Calculated properties

Q: What does DFT-HSE06 give for La on Zr's site in monoclinic ZrO2 in P21/c (charge +1, spin 1, about C1 symmetry, nucleus: Zr with 7 O at 2.03 to 2.33 Å, 3.96 Å from the atom with the most spin) (remark: a lower, rearranged state exists; the isotropic part is numerically unsure by about 3 MHz; the isotropic part lacks core polarization)?
A: The principal ⁹¹Zr hyperfine value (smallest in size) is -1.88 MHz, the principal ⁹¹Zr hyperfine value (middle in size) is -1.96 MHz and the principal ⁹¹Zr hyperfine value (largest in size) is -8.17 MHz.